First-principles data

* a single Ta adatom on Cu(111) under 3% of biaxial compression: transition-state theory on RPBE with r2SCAN+rVV10's prefactor (remark: not checked against measurements; only a scale, as the barrier is under 3 kT) single-path hopping rate in the most favorable direction at 25 °C 3.2e+11 s⁻¹, single-path hopping rate in the most favorable direction at 100 °C 4.3e+11 s⁻¹, single-path hopping rate in the most favorable direction at 250 °C 6.1e+11 s⁻¹, single-path hopping rate in the most favorable direction at 400 °C 7.3e+11 s⁻¹
* B absorbed interstitially below the TiN(100) surface, 1.4 B atoms/nm², most stable site up to 2.15 Å deep: rev-vdW-DF2 B local vibrational mode (LVM) frequency, lowest of three, host frozen 635 cm⁻¹, wavenumber ν̃ of the second highest of three localised boron vibrations in a static lattice 712 cm⁻¹, highest of the three vibrational frequencies of B (host atoms fixed) 807 cm⁻¹
* a-In–Ga–Zn–O with cation ratio In:Ga:Zn = 4:1:1, defect-free: HSE06 on r2SCAN geometries (remark: such values missed their lab check, which had only other elements; a learned potential made the glass) ¹¹⁵In C_Q magnitude averaged over sites and over 7 quenched models 210 MHz, smallest site-averaged ¹¹⁵In C_Q magnitude among 7 quenched models 195 MHz, maximum over 7 quenched structures of the average absolute quadrupolar coupling C_Q for ¹¹⁵In 225 MHz, 1σ variation of the mean ¹¹⁵In C_Q magnitude across 7 quenched samples 10 MHz
* Ga vacancy near the GaN(0001)/HfO2 interface, 6.1 Å into the GaN from interface 1, the Ga face, (0001), of GaN against HfO2, at a site bonded to 4 N: TASK (remark: one site in one model; a metastable level in HSE06; the defect moves or rebonds away from this site; a broken-symmetry spin state; the same calculation in HSE06 missed its lab check) E(+2/+1) − E_V, with E_V of GaN 0.08 eV
* ordered Mg0.75Cd0.25Te in P-43m, K on the Cd site (KCd), an ordered alloy: r2SCAN+rVV10 nearest-neighbour distance d_NN of K (neighbour: Te), charge 0 3.20 angstrom, potassium displacement from the lattice site in the 0 charge state 0.45 angstrom
* monoclinic zirconium oxide in P21/c, F-Y pair (FO–YZr), in its lowest form at each charge: HSEsol (remark: not checked against measurements) ε(+1/0) − E_v 0.27 eV, pressure dependence of the (+1/0) level above E_V, d(E_T − E_V)/dP 11 meV/GPa, pressure dependence of the (+1/0) level depth below E_C, d(E_C − E_T)/dP -5 meV/GPa
* a shorted capacitor of polar (Pca21) HfO2 (001) between W(110) electrodes, 8 cation planes thick, bcc W strained to fit the film, abrupt single-domain model, polarization counted from cubic fluorite, with 1 O removed for each outermost cation at its top interface, polarized away from the top interface: PBEsol on r2SCAN+rVV10 geometries (remark: not checked against measurements) Φ_n(top interface) − Φ_n(stoichiometric top interface) -0.16 eV
* homogeneous gas reaction in which RhH2Cl and AlH3 swap ligands to yield RhH3 and AlH2Cl: ωB97X-D3(BJ) entropy of reaction at 298 K and 1 bar -0.6 J/(mol K), zero-point energy correction to the reaction enthalpy 2.6 kJ mol⁻¹
* single Ge atom adsorbed on Ta(110): PBEsol (remark: not checked against measurements) adatom adsorption energy E_ads (gas-phase atom as zero, negative if bound) -5.152 eV
* α-quartz silicon dioxide in P3221, Hf-Na pair (Hf_Si–Na_i), net spin 1 μB at charge 0 and 0 μB at charge -1: DD-r2SCAN + one-dimensional multiphonon theory with HSE06 coupling (remark: one charge is never the lowest (negative U); one vibration describes it poorly; near or past the s-wave limit, so it only shows fast capture; such values missed their lab check badly, and real capture can be far faster) direct MPE electron capture cross section at 300 K (initial charge 0) 1.1e-13 cm²
* reaction Mo(C6H6)2* → Mo(C6H6)* + C6H6* on Si-terminated tetragonal MoSi2(112) precovered with 6.1 Cl per nm², 1.65 nm² cell: rev-vdW-DF2 (remark: this method missed its lab check on clean surfaces' barriers; the surface itself rearranges; includes a transfer of charge that depends on the cell, and is probably overstated; the barrier may be too high, as the path starts above the reactants' lowest state; the layer rearranges into a higher form than its reference, and a lower one may exist; the search may have missed a lower arrangement of the layer; may include a further rebuilding of the surface; only an estimate, as no saddle converged) activation energy from the adsorbed reactant 2.61 eV
* beta-Ga2O3 in C2/m, Li on Ga's site, charge +1, spin 3/2, on the Ga site with 4 O at a mean 1.84 Å, about Cs symmetry, nucleus: O with 2 Ga at 1.89 to 2.01 Å and 1 Li at 1.92 Å, 2.98 Å from the atom with the most spin, mean of 2 alike: HSE06 (remark: the ground state is unsure) ¹⁷O A-tensor eigenvalue of smallest magnitude 21.1 MHz, ¹⁷O HFC principal value A_ii (second largest in magnitude) 21.4 MHz, principal component of A(¹⁷O) with the largest absolute value -103 MHz, core spin-polarisation contribution to A_iso(¹⁷O) 35.6 MHz
* tetragonal SrTiO3(001) in a reconstructed, hydroxylated SrO-terminated form with OH shared between two Sr and lattice OH, after adsorption of 3.3 HF nm⁻², 1.21 nm² cell: r2SCAN+rVV10 valence band maximum of the slab's upper half relative to vacuum -5.46 eV, LUMO level of the upper half of the slab relative to vacuum -2.87 eV
* cubic zinc telluride, Pd interstitial defect (Pd_i): r2SCAN+rVV10 with HSE06 band edges (remark: a lower state may be missing; a further charge may be stable) q_max (stable charge states) 1 e, lowest thermodynamically stable charge state 0.00 e
* quartz-type germanium oxide, interstitial La diffusion, path: the lowest for long-range travel along one line, charge +3: r2SCAN (remark: not checked against measurements) migration energy barrier 0.36 eV
* gas-phase reaction Fe(CO)4(CNMe) → Fe(CO)3(CNMe) + CO, CNMe: methyl isocyanide: a collision-limit estimate on ωB97M-V//PBE0-D3(BJ) (remark: not checked against measurements; unsure, as CCSD(T) disagrees; a ground state's spin is unsure) upper bound on log10(k∞/s⁻¹) at 200 °C 5.4, upper bound on log10(k∞/s⁻¹) at 300 °C 8.0, upper bound on log10(k∞/s⁻¹) at 400 °C 9.7
* α-AlF3(11-20), reaction Al(NH3)* + NH3(g) → Al(NH3)2* at a top Al atom (originally bonded to 5 F), 1.39 nm² cell: RPBE//r2SCAN+rVV10 (remark: not checked against measurements; a state may be metastable) reaction energy of ligand uptake -0.75 eV
* the reaction Hhfac* → hfac* + H* on Rh(100), Hhfac: hexafluoroacetylacetone (enol), hfac: hexafluoroacetylacetonate: rev-vdW-DF2 (remark: this method missed its lab check) activation energy from the adsorbed reactant 0.91 eV, saddle-point energy with respect to the gaseous reactant -1.50 eV
* hexagonal boron nitride, Mg-vacancy pair (MgB–VN), at the measured lattice, charge +1, spin 1/2, about Cs symmetry, nucleus: B with 3 N at 1.42 to 1.47 Å, 1.42 Å from the atom with the most spin, mean of 2 alike: DD-PBE0 on HSE06 geometries ¹¹B Fermi contact term A_iso 1.93 MHz, ¹¹B anisotropic hyperfine constant b (A∥ = a + 2b) 4.70 MHz, boron-11 quadrupole coupling constant (QCC) 3.66 MHz, spin density integrated over the atom's Voronoi cell 0.013 electrons
* reaction WH2Cp2* → WH2(Cp)* + (Cp)* on W(110): optB88-vdW//rev-vdW-DF2 (remark: the same calculation in rev-vdW-DF2 missed its lab check; an adsorbate's ring lies on the surface, and has nearly left its metal; the barrier may be too low, as DFT didn't follow the whole path; the barrier may be far too high, as the path may not begin at the reactant's lowest pose; it probably has a faster way to split) activation energy from the adsorbed reactant 0.52 eV
* gallium(III) arsenide in F-43m, Li interstitial at the perfect screw dislocation, Burgers vector 1/2⟨110⟩, line along ⟨110⟩, core structure: glide set, reconstructed with a double period, one defect per 16.0 Å of line: r2SCAN Li nearest-neighbour distance at the dislocation core (q = 0) 2.65 angstrom, net atomic charge of Li at the dislocation core from Löwdin population analysis, charge state 0 0.75 e, Hirshfeld moment on the Li atom at the dislocation core (q = 0) 0.01 μ_B, lowest-energy site to core center distance (q = 0) 1.4 angstrom, excess Voronoi volume, in the undecorated dislocation core, of the lowest-energy site for defect charge 0 5.4 %
* amorphous In-Zn-O with In:Zn = 1:2, Zn atom (bonded to 4 O at 1.90 to 2.06 Å), defect-free, quenched sample 6: LAK on r2SCAN geometries (remark: such values missed their lab check; a learned potential made the glass) ⁶⁷Zn C_Q 28.6 MHz
* bare (110) face of InP, As atom (bonded to 3 H, and to In of the surface) of intact adsorbed AsH3, coverage 0.68 per nm²: r2SCAN ΔSCF on r2SCAN+rVV10 geometries (remark: its lab check passed, but had no case like this; its calibration, in a metal, may not carry over) As 3d5/2 binding energy (referenced to the vacuum level of the adsorbate-free surface, calibrated to one measured line) 48.17 eV
* bixbyite yttrium(III) oxide, N-Si pair (NO–SiY), charge -1, spin 1/2, on the Y site with 6 O at a mean 2.28 Å, about C1 symmetry, nucleus: O with 1 Si at 1.69 Å and 3 Y at 2.50 to 2.78 Å, 2.62 Å from the atom with the most spin: PBEsol on HSE06 geometries (remark: this charge is never the stable one) isotropic ¹⁷O hyperfine constant A_iso -32.3 MHz, ¹⁷O dipolar hyperfine coupling T (A∥ = a_iso + 2T) -1.54 MHz, nuclear quadrupole coupling constant of ¹⁷O -3.89 MHz, spin density integrated over the atom's Voronoi cell 0.045 electrons